Simulation summary

CHCHO on Rh(100) | rev-vdW-DF2 | shortest interfacial C–Rh bond, adsorbate C to surface Rh: 2.00 Å | shortest interfacial O–Rh bond, adsorbate O to surface Rh: 2.09 Å | r(C–H) within the adsorbate: 1.10 Å | r(C–C) within the adsorbate: 1.41 Å | r(C–O) within the adsorbate: 1.34 Å